Computed values

According to r²SCAN, a (1 0 0) slab of orthorhombic NiGaSn in Cmce (spin polarisation off) has a surface energy of 0.85 J/m2. According to an optimally tuned hybrid with spin-orbit coupling, tetragonal Zr2TiO6 in P42/mnm has a theoretical band gap of 4.58 eV. At the r²SCAN level, orthorhombic BaLa6Al2ThN6 in Amm2 shows a volume of 21.1 Å3/atom. At the r2SCAN+U level, monoclinic Zn11Mn6Fe6O32 in C2/m shows a theoretical smallest direct band-gap energy E_g,dir of 1.57 eV. At the r²SCAN level, monoclinic La3O3(O2)2 in Cm shows a volume of 16.1 Å3/atom. According to r²SCAN, monoclinic BaLaIrH6Te in P2/m has a volume of 15.8 Å3/atom. According to r2SCAN+rVV10, trigonal Cs2Sc3O2N2 in P-3m1 has a calculated density of 2.74 g/cc, an energy relative to competing phases of 51 meV/atom, a cohesive energy of the solid of 5.55 eV per atom and a DOS at E_F of 0.20 per eV per atom. According to r²SCAN, rhombohedral Ir3Cu3Ga8 in R-3m (spin polarisation off) has an enthalpy of formation of -0.24 eV per atom.